compound & symmetry & system & method & remark & result \\
\hline
monoclinic HfO2 & - & substitutional Si impurity at the Hf site neighboring a substitutional La impurity at the Hf site, charge 0, spin 1/2, about C1 symmetry, nucleus: O with 3 Hf at 2.05 to 2.12 Å, 2.68 Å from the atom with the most spin & PBEsol on HSE06 geometries & a lower, rearranged state exists & isotropic hyperfine parameter a for ¹⁷O -3.74 MHz; A_dip(¹⁷O) (A∥ = A_iso + 2A_dip) -4.56 MHz; ¹⁷O quadrupole coupling constant -0.49 MHz; Voronoi atomic spin population ρ 0.028 electrons \\
H-terminated Ge(110) (one H per top Ge atom) with 1.5 HCl per nm² adsorbed & - & reaction HCl(g) → HCl(surface, split or whole), 1.36 nm² slab cell & RPBE//r2SCAN+rVV10 & r2SCAN+rVV10 missed its lab check on metals; a rebuilt layer, which a real surface needn't reach & cumulative average reaction energy up to this coverage, starting from zero 0.08 eV; mean energy change of the reaction on going from 0.7 nm⁻² to this coverage -0.07 eV \\
amorphous oxide with a metal composition of In:Ga:Zn = 5:1:6 & - & O atom (bonded to 2 In and 2 Ga; 3.56 Å from the defect) at an O vacancy (charge 0; the missing O was bonded to 3 In; nearest metals In at 1.5 Å, In at 2.2 Å, In at 2.6 Å, In at 3.5 Å and Zn at 3.5 Å) & HSE06 on r2SCAN geometries & such values missed their lab check; a learned potential made the glass; includes a lasting rearrangement of the glass & ¹⁷O quadrupolar coupling constant C_Q 3.62 MHz \\
rhombohedral BaTiO3 & - & substitutional Si impurity at the Ba site & r2SCAN with HSE06 band edges & a further charge may be stable & highest stable defect charge state 2 e; lower limit of the stable charge states 0.00 e \\
Mg3CdTe4 & P-43m & interstitial Pd, an ordered alloy & G0W0 from r2SCAN + r2SCAN+rVV10 relaxation energies & a lower state may be missing; spin-orbit coupling matters here, and is left out; less sure for a partly filled d or f shell; the host's gap may be too narrow; not converged with the cell's size; not checked against measurements & (0/1+) CTL above the VBM 0.81 eV \\
CH3CH(CH3)OH* dissociation to CH3CH(CH3)O* + H* on CH3/Ru(0001) with 5.9 CH3 species/nm² & - & slab cell with a surface area of 1.02 nm² & RPBE//rev-vdW-DF2 & the reactant is unbound in this method, so this means little & Ea from the adsorbed reactant 0.70 eV \\
perovskite BaTiO3 with 4 K for Ba and 4 Ta for Ti in 8 formula units & - & one quasi-random cell, stress-free, space group Cc & PBEsol & not checked against measurements & lowest optical phonon frequency at q = 0 (40-atom cell, no non-analytic correction) 74 1/cm; highest Γ-point optical phonon frequency (40-atom cell, without LO-TO splitting) 886 1/cm \\
step in which adsorbed MoF6 and adsorbed SiI3 react to give adsorbed MoF5 and adsorbed SiFI3 on Si-terminated Mo5Si3(110) & - & - & harmonic transition-state theory on RPBE//rev-vdW-DF2 & the path may rise further; a much lower path may exist; only an estimate, as no saddle converged; further bonds break past the saddle & base-10 logarithm of the per-site forward rate constant in s⁻¹ at 200 °C and unit coverages 3.9; base-10 logarithm of the per-site forward rate constant in s⁻¹ at 300 °C and unit coverages 5.5; base-10 logarithm of the per-site forward rate constant in s⁻¹ at 400 °C and unit coverages 6.7; log10 of the reverse rate coefficient in s⁻¹ per surface site at 300 °C, for unit coverages of the reacting species 4.3 \\
an As dangling bond (backed by two Ga and one In) with added Cl near the interface of Al2O3 on In0.5Ga0.5As(110) & - & 0.6 Å into the In0.5Ga0.5As from interface 1, the upper (110) face of In0.5Ga0.5As against Al2O3 & HSE06 & one site in one model; the passivant doesn't stay bonded at the defect; the defect moves or rebonds away from this site; its depth differs with its charge; this method missed its lab check & one third of the trace of the 75As hyperfine tensor A, atom with the most spin, charge state -1 54.8 MHz \\
zircon (ZrSiO4) & - & substitutional P impurity at the Si site neighboring a substitutional P impurity at the Si site, lowest-energy configuration for each charge state & r2SCAN & the pair may not be bound; not checked against measurements & lowest eigenvalue of the elastic dipole tensor in charge state -2, with the Fermi level at the VBM (positive for lattice expansion) 10.3 eV; elastic dipole P_mid (intermediate eigenvalue, positive for outward expansion of the crystal), charge -2, EF = VBM 12.3 eV; largest principal value of the elastic dipole tensor in charge state -2 with the Fermi level at the VBM (positive for lattice expansion) 27.5 eV \\
sapphire (Al2O3) & - & substitutional Nb impurity at the Al site, M_tot = 2 μ_B at q = 0, M_tot = 3 μ_B at q = -1 & HISS & such values missed their lab check & ΔE_rel at q = 0, initial geometry q = -1 1.16 eV; SHR in charge state 0, from the geometry of charge state -1 13; effective harmonic phonon energy of the q = 0 potential energy curve in the 0/-1 configuration coordinate diagram 80 meV; ΔE_rel at q = -1, initial geometry q = 0 1.14 eV; SHR in charge state -1, from the geometry of charge state 0 13; effective harmonic phonon energy of the q = -1 potential energy curve in the 0/-1 configuration coordinate diagram 78 meV \\
Si(100)-(2×1):H,OH with one of each on every dimer and all OH along the same edge of the row & - & Sn atom (in Cl3Sn; bonded to 3 Cl, and to Si of the surface) of reacted SnCl4 (split into Cl3Sn (on Si) and Cl (on Si)), θ = 0.85 nm⁻² & HSE06 ΔSCF on r2SCAN+rVV10 geometries & its lab check passed, but had no case like this; the surface is metastable, as it has a lower form; its calibration, in a metal, may not carry over; other products may be lower; less sure, as electrons probably drifted into a level that the hole pulls down & EB(Sn 3d5/2) (adsorbate-free surface E_vac = 0, calibrated to one experimental line) 491.72 eV \\
amorphous Ga-Zn oxide (Ga:Zn = 5:1) & - & Zn atom (bonded to 4 O; to 5 O without the defect; 3.86 Å from the defect) at an O vacancy holding one H (charge +1; as H on metal; the missing O was bonded to 3 Ga; nearest metals Ga at 1.7 Å, Ga at 2.7 Å, Ga at 2.8 Å, Ga at 3.1 Å and Ga at 3.4 Å) & r2SCAN & not checked against measurements; a learned potential made the glass; without the cell's charged background, about 0.2 eV higher per unit of positive charge; with the core hole its sign may differ & ΔEB(Zn 1s, initial state) with respect to the pristine-film Zn average 0.41 eV; initial-state contribution to the Zn 1s binding energy shift, referenced to the same atom with no defect present 0.39 eV \\
MgZnSe2 & No. 115 & substitutional Pt impurity at the Zn site, alloy with ordered site occupancies & HSE06 & - & zero-phonon line (ZPL) for hole capture at q = -1 1.79 eV; reorganization energy for hole capture by the q = -1 defect 0.90 eV; avg. phonon energy (h⁺ capture at q = -1) 16 meV; lower limit on the Huang–Rhys factor for hole capture by a center of charge -1 56.1; classical energy barrier for hole capture by multiphonon emission at charge -1 0.22 eV; luminescence peak if a centre of charge -1 captures a hole radiatively 0.89 eV \\
Si–H bond scission by NH2O⁻(aq) in the Si(OSiH3)2(SiH3)–H cluster representing the native oxide of Si & - & extra explicit waters: 3, etchant: 1 M, mechanism: associative & ωB97M-V/SMD//B3LYP-D4 & this method missed its lab check & gas-phase electronic contribution to the activation free energy at 25 °C 109.4 kJ mol⁻¹; implicit solvation contribution to the free energy barrier at 25 °C -39.0 kJ mol⁻¹; ΔZPVE term in ΔG‡ (25 °C) -19.8 kJ mol⁻¹; ΔH_therm contribution to ΔG‡(25 °C) -0.3 kJ mol⁻¹; -TΔS term in the Gibbs free energy barrier at 25 °C 1.5 kJ mol⁻¹ \\
(10-10) surface of GaN with one F bonded to each surface Ga and one H bonded to each surface N & - & recoil ejection of NH from the surface, whole NH group kicked along the outward surface normal, 3 N–Ga bonds to the surface, group's N atom 1.60 Å below the topmost atom, 0.99 nm² cell, 0 K & r2SCAN molecular dynamics & not checked against measurements & estimated final outward KE of escaped NH following a recoil of 8.787 eV 0.58 eV; estimated final outward KE of escaped NH following a recoil of 9.674 eV 2.23 eV \\